Simulation summary

When SrHoIO6 (space group P-31c) is calculated with HSE06 (remark: 4f levels left out), the theoretical band gap is 4.54 eV.
When RbMgPuCl6 (space group P-31c) is calculated with HSE06, the theoretical band gap is 3.62 eV.
We ran r2SCAN on MgAg5Au5 (space group P-1) and found that its theoretical band gap is 0.00 eV.
When CaCr6S8 (space group R-3) is calculated with HSE06, the theoretical band gap is 0.67 eV.
When Li4TiSe4 (space group I-42m) is calculated with HSE06, the theoretical band gap is 2.96 eV.
When PrRuO3 (space group Pnma) is calculated with r2SCAN (remark: 4f levels left out), the theoretical band gap is 0.24 eV.
When Al2O3 (space group P-31c) is calculated with HSE06, the theoretical band gap is 7.74 eV. Experiment gives Al2O3 (phase not stated) a band gap of 8.7 eV.
When Mo6Fe6C (space group Fd-3m) is calculated with r2SCAN, the theoretical band gap is 0.00 eV.
We ran HSE06 on RbCu(SO4)2 (space group P-1) and found that its theoretical band gap is 2.17 eV.
We ran HSE06 on K3Tl3ZnF8 (space group R-3m) and found that its theoretical band gap is 4.71 eV.
When ZnInCrSe4 (space group Imma) is calculated with HSE06, the theoretical band gap is 1.63 eV.
We ran r2SCAN on Sc3CoGa5 (space group Amm2) and found that its theoretical band gap is 0.00 eV.
We ran HSE06 on Y4MgSe5 (space group I4/m) and found that its theoretical band gap is 0.00 eV.
When C18H14N2 (space group P21) is calculated with HSE06, the theoretical band gap is 3.14 eV.
We ran HSE06 on RbKSiSe2S (space group C2/m) and found that its theoretical band gap is 3.46 eV.
When CaV4S8 (space group Cm) is calculated with HSE06, the theoretical band gap is 0.89 eV.
When CuInTiS3 (space group Cmcm) is calculated with HSE06, the theoretical band gap is 0.37 eV.
We ran r2SCAN+rVV10 on Sc2BrCl2 (space group C2/m) and found that its theoretical band gap is 0.68 eV.
When YbFe2O4 (space group C2/m) is calculated with HSE06, the theoretical band gap is 0.00 eV. In the lab, YbFe2O4 (R-3m) shows an optical gap of 0.1 eV (approximate, linear extrapolation of absorption coefficient, ~50 nm film on YSZ (111), optical absorption edge extrapolation).
We ran HSE06 on Ag2CuPt2O6 (space group C2/m) and found that its theoretical band gap is 2.47 eV.
When K2BaPb4 (space group C2/c) is calculated with HSE06, the theoretical band gap is 0.00 eV.
We ran HSE06 on SrGe2O3S2 (space group P21/c) and found that its theoretical band gap is 3.84 eV. Measurements on SrGe2O3S2 (monoclinic) find a band gap of 3.73 eV.
We ran r2SCAN on La3Ir5Al6 (space group Pmmn) and found that its theoretical band gap is 0.00 eV.
When Bi2O3 (space group Fdd2) is calculated with HSE06, the theoretical band gap is 2.93 eV. Experimentally, Bi2O3 (α, monoclinic, P21/c) has a band gap of 2.85 eV.
We ran HSE06 on Ni5Te2O12 (space group C2) and found that its theoretical band gap is 1.75 eV.
When FeB-type TiSi is calculated with HSE06, the theoretical band gap is 0.00 eV. As measured, it has a band gap of 0 eV (metallic, no gap).
We ran HSE06 on Pd8Au2S (space group P-1) and found that its theoretical band gap is 0.00 eV.
We ran r2SCAN on Pd8AuAl2 (space group Immm) and found that its theoretical band gap is 0.00 eV.
When Co3Ru (space group P63/mmc) is calculated with r2SCAN, the theoretical band gap is 0.00 eV.
When Nb10Ge6S (space group P-31m) is calculated with r2SCAN, the theoretical band gap is 0.00 eV.
When RbBCl4 (space group P-421c) is calculated with HSE06, the theoretical band gap is 7.06 eV.
We ran r2SCAN on Nb3Mn2Zn (space group P4/mmm) and found that its theoretical band gap is 0.00 eV.